Relaxed structures from a DFT study of N2O adsorbed on Ru(0001) precovered with 1.3 cod per nm²

They can include metastable forms and reference structures, such as a clean host or a free molecule. Learned potentials proposed many of the starting structures, and made any amorphous part.

A slab (C16H24N2ORu100), relaxed in rev-vdW-DF2 with the first 50 atoms held:
143
Lattice="13.5531 0 0 -6.7765 11.7373 0 0 0 25" pbc="T T F"
Ru 0 1.565 6
Ru 2.711 1.565 6
Ru 5.421 1.565 6
Ru 8.132 1.565 6
Ru 10.842 1.565 6
Ru -1.355 3.912 6
Ru 1.355 3.912 6
Ru 4.066 3.912 6
Ru 6.777 3.912 6
Ru 9.487 3.912 6
Ru -2.711 6.26 6
Ru 0 6.26 6
Ru 2.711 6.26 6
Ru 5.421 6.26 6
Ru 8.132 6.26 6
Ru -4.066 8.607 6
Ru -1.355 8.607 6
Ru 1.355 8.607 6
Ru 4.066 8.607 6
Ru 6.776 8.607 6
Ru -5.421 10.955 6
Ru -2.711 10.955 6
Ru 0 10.955 6
Ru 2.711 10.955 6
Ru 5.421 10.955 6
Ru 1.355 0.782 8.138
Ru 4.066 0.782 8.138
Ru 6.777 0.782 8.138
Ru 9.487 0.782 8.138
Ru 12.198 0.782 8.138
Ru 0 3.13 8.138
Ru 2.711 3.13 8.138
Ru 5.421 3.13 8.138
Ru 8.132 3.13 8.138
Ru 10.843 3.13 8.138
Ru -1.355 5.477 8.138
Ru 1.355 5.477 8.138
Ru 4.066 5.477 8.138
Ru 6.777 5.477 8.138
Ru 9.487 5.477 8.138
Ru -2.711 7.825 8.138
Ru 0 7.825 8.138
Ru 2.711 7.825 8.138
Ru 5.421 7.825 8.138
Ru 8.132 7.825 8.138
Ru -4.066 10.172 8.138
Ru -1.355 10.172 8.138
Ru 1.355 10.172 8.138
Ru 4.066 10.172 8.138
Ru 6.777 10.172 8.138
Ru 1.366 3.915 10.245
Ru -0.005 1.572 10.28
Ru 2.71 1.556 10.267
Ru 5.425 1.575 10.271
Ru 8.154 1.559 10.264
Ru 10.819 1.56 10.274
Ru -1.34 3.918 10.28
Ru 4.06 3.923 10.258
Ru 6.761 3.924 10.253
Ru 9.493 3.912 10.268
Ru -2.713 6.26 10.27
Ru 0.011 6.261 10.289
Ru 2.705 6.253 10.28
Ru 5.416 6.261 10.289
Ru 8.136 6.259 10.271
Ru -4.068 8.613 10.274
Ru -1.355 8.606 10.272
Ru 1.35 8.617 10.28
Ru 4.073 8.611 10.266
Ru 6.776 8.607 10.28
Ru -5.415 10.956 10.273
Ru -2.711 10.954 10.269
Ru 0.005 10.967 10.277
Ru 2.714 10.98 10.263
Ru 5.42 10.966 10.269
Ru 1.34 0.754 12.326
Ru 4.094 0.774 12.325
Ru 6.71 0.785 12.325
Ru 12.273 0.784 12.328
Ru 0.02 3.127 12.349
Ru 2.735 3.105 12.33
Ru 5.412 3.123 12.304
Ru -1.399 5.506 12.322
Ru 6.827 5.471 12.315
Ru 9.493 5.507 12.329
Ru -2.709 7.825 12.335
Ru 2.688 7.829 12.314
Ru 5.455 7.836 12.338
Ru 8.14 7.826 12.338
Ru -0.035 7.852 12.33
Ru -4.061 10.18 12.34
Ru -1.373 10.174 12.33
Ru 6.809 10.179 12.329
Ru 10.872 3.143 12.372
Ru 8.107 3.155 12.355
Ru 1.307 10.198 12.371
Ru 4.125 10.193 12.353
Ru 1.342 5.503 12.467
Ru 4.104 5.516 12.479
Ru 9.495 0.79 12.826
H 2.82 2.667 14.2
H 8.287 3.3 14.196
H 10.558 3.252 14.248
H 3.934 10.027 14.178
H 1.606 10.07 14.232
C 8.684 2.197 14.326
H 0.357 3.64 14.347
C 1.28 4.299 14.31
H 2.59 8.11 14.26
C 3.506 11.119 14.324
C 10.133 2.183 14.406
C 4.171 6.564 14.404
H 5.078 7.222 14.449
C 2.058 11.128 14.398
C 4.5 5.178 14.604
C 0.945 5.672 14.601
H 5.582 5.01 14.717
H -0.137 5.83 14.726
H 6.735 1.61 14.943
C 2.45 3.517 14.883
C 2.982 7.31 14.974
H 5.448 11.683 14.975
C 11.19 0.048 15.348
C 7.767 1.52 15.332
C 3.704 4.192 15.447
C 1.737 6.598 15.51
C 8.09 0.037 15.564
C 10.877 1.535 15.571
H 11.822 2.077 15.732
H 2.03 2.873 15.683
H 4.389 3.36 15.687
H 0.375 11.224 15.731
H 1.048 7.407 15.807
H 3.371 7.962 15.784
H 7.786 2.08 16.289
H 4.374 11.226 16.305
H 3.461 4.658 16.418
H 1.993 6.069 16.445
H 10.274 1.675 16.486
H 1.922 11.647 16.477
O 0.362 3.683 17.773
N -0.558 4.377 18.072
N -1.436 5.038 18.357

A slab (C16H24Ru100), relaxed in rev-vdW-DF2 with the first 50 atoms held:
140
Lattice="13.5531 0 0 -6.7765 11.7373 0 0 0 25" pbc="T T F"
Ru 0 1.565 6
Ru 2.711 1.565 6
Ru 5.421 1.565 6
Ru 8.132 1.565 6
Ru 10.842 1.565 6
Ru -1.355 3.912 6
Ru 1.355 3.912 6
Ru 4.066 3.912 6
Ru 6.777 3.912 6
Ru 9.487 3.912 6
Ru -2.711 6.26 6
Ru 0 6.26 6
Ru 2.711 6.26 6
Ru 5.421 6.26 6
Ru 8.132 6.26 6
Ru -4.066 8.607 6
Ru -1.355 8.607 6
Ru 1.355 8.607 6
Ru 4.066 8.607 6
Ru 6.776 8.607 6
Ru -5.421 10.955 6
Ru -2.711 10.955 6
Ru 0 10.955 6
Ru 2.711 10.955 6
Ru 5.421 10.955 6
Ru 1.355 0.782 8.138
Ru 4.066 0.782 8.138
Ru 6.777 0.782 8.138
Ru 9.487 0.782 8.138
Ru 12.198 0.782 8.138
Ru 0 3.13 8.138
Ru 2.711 3.13 8.138
Ru 5.421 3.13 8.138
Ru 8.132 3.13 8.138
Ru 10.843 3.13 8.138
Ru -1.355 5.477 8.138
Ru 1.355 5.477 8.138
Ru 4.066 5.477 8.138
Ru 6.777 5.477 8.138
Ru 9.487 5.477 8.138
Ru -2.711 7.825 8.138
Ru 0 7.825 8.138
Ru 2.711 7.825 8.138
Ru 5.421 7.825 8.138
Ru 8.132 7.825 8.138
Ru -4.066 10.172 8.138
Ru -1.355 10.172 8.138
Ru 1.355 10.172 8.138
Ru 4.066 10.172 8.138
Ru 6.777 10.172 8.138
Ru -2.712 6.27 10.248
Ru -0.015 1.555 10.26
Ru 2.725 1.574 10.264
Ru 5.419 1.558 10.284
Ru 8.123 1.572 10.266
Ru 10.859 1.558 10.266
Ru -1.348 3.908 10.281
Ru 1.361 3.907 10.271
Ru 4.063 3.917 10.273
Ru 6.776 3.918 10.28
Ru 9.489 3.903 10.276
Ru -0.001 6.261 10.258
Ru 2.717 6.257 10.27
Ru 5.428 6.26 10.278
Ru 8.144 6.265 10.253
Ru -4.072 8.602 10.277
Ru -1.365 8.6 10.28
Ru 1.354 8.603 10.274
Ru 4.072 8.606 10.277
Ru 6.795 8.593 10.293
Ru -5.425 10.959 10.273
Ru -2.708 10.961 10.263
Ru -0.003 10.953 10.278
Ru 2.712 10.95 10.268
Ru 5.424 10.982 10.279
Ru 1.383 0.808 12.35
Ru 4.07 0.816 12.327
Ru 6.781 0.792 12.334
Ru 2.74 3.149 12.333
Ru 5.431 3.125 12.339
Ru 8.085 3.122 12.322
Ru 0.024 3.192 12.327
Ru -1.328 5.47 12.305
Ru 1.355 5.47 12.329
Ru 4.061 5.479 12.34
Ru 6.778 5.467 12.345
Ru 9.505 5.453 12.327
Ru 0.058 7.809 12.323
Ru 2.722 7.824 12.339
Ru 5.381 7.822 12.327
Ru 1.346 10.149 12.322
Ru 4.028 10.114 12.326
Ru -4.068 10.195 12.313
Ru 6.736 10.167 12.342
Ru 9.461 0.742 12.356
Ru 10.88 3.15 12.37
Ru -1.329 10.173 12.351
Ru 8.123 7.845 12.489
Ru -2.664 7.856 12.461
Ru 12.192 0.777 12.822
H 1.386 0.648 14.204
H 9.375 0.996 14.173
H 10.532 2.951 14.21
H 9.698 5.038 14.2
H 6.961 10.43 14.239
C 0.235 0.831 14.334
C 10.541 0.805 14.312
C -2.518 8.943 14.348
H -4.1 10.489 14.287
C 11.264 2.059 14.382
H 7.25 5.989 14.416
C 8.159 6.646 14.363
H -1.603 9.606 14.381
C 6.274 11.322 14.43
C -2.165 7.557 14.555
C 7.845 8.021 14.649
H -1.077 7.408 14.652
H 6.767 8.177 14.8
H 0.652 2.841 14.898
C 9.353 5.88 14.9
C -3.684 9.681 14.975
H 3.312 10.57 14.966
C 0.089 1.984 15.313
C 3.89 11.432 15.344
C -2.919 6.553 15.414
C -1.368 2.401 15.55
H -2.216 5.721 15.596
C -4.88 8.922 15.553
C 5.341 11.002 15.595
H -1.402 3.489 15.723
H 8.965 5.236 15.718
H 5.363 9.917 15.783
H -3.265 10.323 15.776
H -5.556 9.696 15.954
H 10.176 0.005 16.288
H 0.587 1.73 16.27
H -3.108 6.992 16.409
H -4.556 8.353 16.44
H 11.784 1.927 16.462
H 5.742 11.484 16.504
